Mg1 Rh4 Si1 Zn2 (space group P4/mmm) by r²SCAN => mean Bader charge (Mg) 1.60 e, mean Bader charge (Rh) -0.80 e, mean Bader charge (Zn) 0.42 e, mean Bader charge (Si) 0.76 e
Rb2CaEuP2 (space group P-4m2) by r²SCAN+rVV10 => mean Bader charge (Rb) 0.71 e, mean Bader charge (Ca) 1.38 e, mean Bader charge (Eu) 1.24 e, mean Bader charge (P) -2.03 e